Simulation summary

PBEsol gives InGaSc4N6 [Cm] a mean atomic volume of 13 Å³/atom.